crystal, symmetry, method, result
calcium bromapatite (Ca5(PO4)3Br), -, r2SCAN meta-GGA, bulk modulus K 78 GPa
rubidium aluminum antimonide Rb6AlSb3, "P21/m, no. 11", r2SCAN meta-GGA, ρ_calc 3.67 g/cm3; energy relative to the most stable decomposition products -28 meV atom⁻¹; crystal binding energy relative to isolated atoms 2.14 eV atom⁻¹
BeTe, F-43m, SCAN, average volume per atom 22.5 Å³ per atom
La3PI3, "I4132, no. 214", r²SCAN+rVV10, ρ_calc 5.68 g/cm3; energy relative to the most stable decomposition products -8 meV atom⁻¹; crystal binding energy relative to isolated atoms 4.64 eV atom⁻¹; D(EF) 0.59 per eV per atom